DFT results

## IrAl (Pm-3m), W on Al's site
optB86b-vdW on r2SCAN geometries results
remark: not checked against measurements; may not be converged with the cell's size
dissolution energy of W with elemental bulk W and Al as reference states: 3.98 eV

## Al (aluminum) (Fm-3m), point defect Li<sub>Al</sub>
optB86b-vdW on r2SCAN geometries results
remark: not checked against measurements
solution energy of Li relative to bulk Li: -0.45 eV